PET-MAD-S 1.6 (machine-learned potential) run on ordered SrZr0.5Ti0.5O3 (I4/m) (remark: doubtful: the cell and its end members may not have kept one structure) finished: mixing energy relative to SrTiO3 and SrZrO3 in the I4/mcm structure = 10.19 meV per atom